DFT results

1. tetragonal Ti3Ru2Rh (P4/mmm): r²SCAN near-Fermi-level density of states (DOS, window half-width ≈ 0.4 eV) 0.681 states/eV per atom
2. monoclinic AuCuSeS3 (0 0 1) (P21/m), 22.9 Å film: r²SCAN CBM depth below vacuum 4.66 eV
3. triclinic InGa3AlP5 (P1), neutral vacancy on the In sublattice, 40-atom cell: r²SCAN mean outward displacement of first-shell atoms from the defect site -0.358 Å, largest displacement magnitude among host-lattice atoms 0.677 Å
4. triclinic Pt4SSe5Te2 (P1), neutral antisite S on the Pt sublattice (site 4 of 4), 24-atom cell: HISS near-Fermi-level density of states (DOS, window half-width ≈ 0.4 eV) 0.130 states/eV per atom